Simulation summary

AlS (space group P63/mmc, No. 194) / DFT (r2SCAN) / net magnetic moment: 0.00 μB/atom